fcc Ir in Fm-3m was studied in WC, where its electronic density of states near the Fermi level (within about 0.2 eV) equals 0.939 states/eV per atom and its mean Fermi speed equals 7.755 10⁵ m/s.

Within GGA-PBE, MnFeCo3Ni3 in R-3m is found to have an electronic density of states near the Fermi level (within about 0.2 eV) of 1.171 states/eV per atom, an electron spin polarization in an energy window around E$_F$ of -10.65 % and a largest local magnetic moment (spin contribution) of 2.731 μ_B.

GeCSi$_6$ in Cm ((100)-plane biaxial strain: -1.2%) was studied in rSCAN, where its electronic density of states near the Fermi level (within about 0.2 eV) equals 0.077 states/eV per atom.

AgCu$_3$In$_2$ in Amm2 ((001)-plane biaxial strain: -1.2%) was studied in GGA-PBEsol, where its electronic density of states near the Fermi level (within about 0.2 eV) equals 0.245 states/eV per atom and its direction-averaged in-plane stress σ$_{ip}$ (positive for tension) equals -1.177 GPa.

TaGe in F$\bar{4}$3m was studied in WC, where its electronic density of states near the Fermi level (within about 0.2 eV) equals 0.808 states/eV per atom and its mean Fermi speed equals 3.895 10⁵ m/s.

Within GGA-PBE, Ta$_3$NbRu$_4$ in I4/mmm (under 8 GPa pressure) is found to have an electronic density of states near the Fermi level (within about 0.2 eV) of 0.855 states/eV per atom.

ZrTiNbN$_3$ in Imm2 ((001) in-plane biaxial strain of +1.6%, no out-of-plane cell relaxation) was studied in r²SCAN, where its electronic density of states near the Fermi level (within about 0.2 eV) equals 0.408 states/eV per atom.

Within GGA-PBEsol, a 2D slab of Cr$_3$Se$_4$ (+1% uniaxial strain along the shortest lattice vector) is found to have an electronic density of states near the Fermi level (within about 0.2 eV) of 0.454 states/eV per atom, an electron spin polarization in an energy window around E$_F$ of 94.51 %, a largest local magnetic moment (spin contribution) of 3.284 μ_B, a strain-induced change in total energy of 0.490 meV atom⁻¹ and a uniaxial stress (tension positive) of 1.054 N/m.

PdAu in R$\bar{3}$m was studied in PW91, where its electronic density of states near the Fermi level (within about 0.2 eV) equals 0.621 states/eV per atom and its mean Fermi speed equals 5.300 10⁵ m/s.

SnGeS2Te2 in Pm (at 3 GPa) was studied in rVV10, where its electronic density of states near the Fermi level (within about 0.2 eV) equals 0.479 states/eV per atom.

Within rev-vdW-DF2, cubic VC is found to have an electronic density of states near the Fermi level (within about 0.2 eV) of 0.562 states/eV per atom and a mean Fermi speed of 4.687 10⁵ m/s.

Within rVV10, WMo in Cmmm is found to have an electronic density of states near the Fermi level (within about 0.2 eV) of 0.537 states/eV per atom and a mean Fermi speed of 7.429 10⁵ m/s.

Ni4SiGe3 in Pm (at 3 GPa) was studied in GGA-PBEsol, where its electronic density of states near the Fermi level (within about 0.2 eV) equals 0.286 states/eV per atom.

PtAg in P-6m2 (+2.25% uniaxial strain along [0001], other dimensions held) was studied in WC, where its electronic density of states near the Fermi level (within about 0.2 eV) equals 0.404 states/eV per atom, its mean Fermi speed equals 8.606 10⁵ m/s, its strain-induced change in total energy equals 6.012 meV atom⁻¹ and its uniaxial stress (+ tensile, − compressive) equals 5.873 GPa.

Within GGA-PBE, SrIr2 in Fd-3m (-3.6% uniaxial strain along [111], other dimensions held) is found to have an electronic density of states near the Fermi level (within about 0.2 eV) of 1.010 states/eV per atom, a strain-induced change in total energy of 19.87 meV atom⁻¹ and a uniaxial stress (+ tensile, − compressive) of -9.413 GPa.

WReS$_4$ in P$\bar{6}$m2 (under 1 GPa pressure) was studied in rSCAN (remark: doubtful: the cells may be in different spin or electronic states, so their differences needn't come from the stated change), where its electronic density of states near the Fermi level (within about 0.2 eV) equals 0.376 states/eV per atom.

TaTiC in P$\bar{3}$m1 was studied in GGA-PBEsol, where its electronic density of states near the Fermi level (within about 0.2 eV) equals 0.877 states/eV per atom.

Within TPSS, ScV$_2$N$_2$I in P$\bar{6}$m2 is found to have an electronic density of states near the Fermi level (within about 0.2 eV) of 0.743 states/eV per atom, an electron spin polarization in an energy window around E$_F$ of 3.67 % and a largest local magnetic moment (spin contribution) of 0.620 μ_B.

LaAu2Si2 in I4/mmm (on the lattice of LaMn2Si2) was studied in WC, where its electronic density of states near the Fermi level (within about 0.2 eV) equals 0.203 states/eV per atom.

Within LAK, Fe2OS in P-6m2 (at 10 GPa) is found to have an electronic density of states near the Fermi level (within about 0.2 eV) of 0.549 states/eV per atom, a mean Fermi speed of 1.707 10⁵ m/s, an electron spin polarization in an energy window around E$_F$ of -73.37 % and a largest local magnetic moment (spin contribution) of 3.591 μ_B.

Within GGA-PBE, In3La in Pm-3m is found to have an electronic density of states near the Fermi level (within about 0.2 eV) of 0.544 states/eV per atom, a G$_{Hill}$ of 28.47 GPa, a Young's modulus E in the Hill approximation of 71.74 GPa, a Poisson's ratio ν$_H$ in the Hill approximation of 0.260, a v$_L$ (polycrystal) of 3.472 km/s and an aggregate shear-wave velocity V$_S$ of 1.978 km/s.

W$_2$MoTaN$_4$ in P3m1 was studied in WC, where its electronic density of states near the Fermi level (within about 0.2 eV) equals 0.325 states/eV per atom.

LaPd$_2$As$_2$ in I4/mmm was studied in GGA-PBE, where its electronic density of states near the Fermi level (within about 0.2 eV) equals 0.338 states/eV per atom, its Drude ħω_p (rms average over x, y and z) equals 4.046 eV, its basal-plane Drude plasma energy ħω_p equals 3.675 eV, its ω$_p$ ∥ c equals 4.701 eV, its ρ × λ (directional average) equals 18.36 10⁻¹⁶ Ω m² and its in-plane ρ$_0$ × λ (⊥ c) equals 22.46 10⁻¹⁶ Ω m².

WPtSe$_4$ in P2/m (under 1.5 GPa pressure) was studied in r2SCAN+rVV10, where its electronic density of states near the Fermi level (within about 0.2 eV) equals 0.515 states/eV per atom.